{"formula": "clean AlAs(110) surface", "case": "reaction Bi (adatom) + As (top layer) → Bi (top layer) + As (adatom) (an adatom's exchange into the top layer), 1.36 nm² surface cell", "xc": "r2SCAN+rVV10", "Bader charge of the reacting As atom at the transition state [e]": -0.93, "Bader charge of the reacting Bi atom at the transition state [e]": -0.77}